First-principles data

Calculations on ordered Zr0.5Ti1.5Ge (I4mm, No. 107) with r²SCAN yield a shear modulus of 71.0 GPa, an elastic modulus (E) of 180 GPa, a Poisson's ratio ν of 0.27, a ρ of 6.06 g/cc, a hydrostatic bulk modulus of 129 GPa and a Ranganathan–Ostoja-Starzewski anisotropy index of 1.5.
With r2SCAN+rVV10, we obtain for AlCl4Cu (Pna2_1, No. 33) a shear modulus of 9.2 GPa, an elastic modulus (E) of 23.1 GPa, a Poisson's ratio ν of 0.26, a ρ of 2.74 g/cc, a hydrostatic bulk modulus of 16.0 GPa and a Ranganathan–Ostoja-Starzewski anisotropy index of 0.50.
With r²SCAN, we obtain for Cr4GaMnS8 (F-43m, No. 216) a shear modulus of 39.3 GPa, an elastic modulus (E) of 102 GPa, a Poisson's ratio ν of 0.30, a ρ of 3.84 g/cc, a hydrostatic bulk modulus of 84.8 GPa and a Ranganathan–Ostoja-Starzewski anisotropy index of 0.24.
With r²SCAN, we obtain for F6Ga2Mg (C2/c, No. 15) a shear modulus of 20.6 GPa, an elastic modulus (E) of 50.5 GPa, a Poisson's ratio ν of 0.22, a ρ of 3.47 g/cc, a hydrostatic bulk modulus of 23.4 GPa and a Ranganathan–Ostoja-Starzewski anisotropy index of 2.2.
Calculations on CS5Zr5 (C2/m, No. 12) with r²SCAN yield a shear modulus of 69.2 GPa, an elastic modulus (E) of 170 GPa, a Poisson's ratio ν of 0.23, a ρ of 5.16 g/cc, a hydrostatic bulk modulus of 105 GPa and a Ranganathan–Ostoja-Starzewski anisotropy index of 0.84.
Calculations on Mo5Nb4Ti (P4/mmm, No. 123) with r²SCAN yield a shear modulus of 56.8 GPa, an elastic modulus (E) of 157 GPa, a Poisson's ratio ν of 0.38, a ρ of 9.07 g/cc, a hydrostatic bulk modulus of 214 GPa and a Ranganathan–Ostoja-Starzewski anisotropy index of 1.3.
Calculations on CN2OSc4 (I4/mmm, No. 139) with r²SCAN yield a shear modulus of 156 GPa, an elastic modulus (E) of 369 GPa, a Poisson's ratio ν of 0.18, a ρ of 4.21 g/cc, a hydrostatic bulk modulus of 195 GPa and a Ranganathan–Ostoja-Starzewski anisotropy index of 0.02.
With r²SCAN, we obtain for P6PdSr (C2/m, No. 12) a shear modulus of 25.6 GPa, an elastic modulus (E) of 65.0 GPa, a Poisson's ratio ν of 0.27, a ρ of 3.64 g/cc, a hydrostatic bulk modulus of 34.8 GPa and a Ranganathan–Ostoja-Starzewski anisotropy index of 3.2.
With r2SCAN+rVV10, we obtain for P15Sn (P-1, No. 2) a shear modulus of 16.4 GPa, an elastic modulus (E) of 41.0 GPa, a Poisson's ratio ν of 0.25, a ρ of 2.84 g/cc, a hydrostatic bulk modulus of 21.6 GPa and a Ranganathan–Ostoja-Starzewski anisotropy index of 5.3.
Calculations on La4IrSe2S (P2/m) with r2SCAN+rVV10 yield a shear modulus of 33.9 GPa, an elastic modulus (E) of 87.9 GPa, a Poisson's ratio ν of 0.29, a ρ of 7.08 g/cc, a hydrostatic bulk modulus of 70.2 GPa and a Ranganathan–Ostoja-Starzewski anisotropy index of 0.67.
With r²SCAN, we obtain for C2CuInNb4 (P-6m2, No. 187) a shear modulus of 97.6 GPa, an elastic modulus (E) of 248 GPa, a Poisson's ratio ν of 0.27, a ρ of 8.03 g/cc, a hydrostatic bulk modulus of 182 GPa and a Ranganathan–Ostoja-Starzewski anisotropy index of 0.03.
With r²SCAN, we obtain for Na3POS3 (Cmc21) a shear modulus of 14.7 GPa, an elastic modulus (E) of 37.8 GPa, a Poisson's ratio ν of 0.29, a ρ of 2.17 g/cc, a hydrostatic bulk modulus of 29.9 GPa and a Ranganathan–Ostoja-Starzewski anisotropy index of 0.50.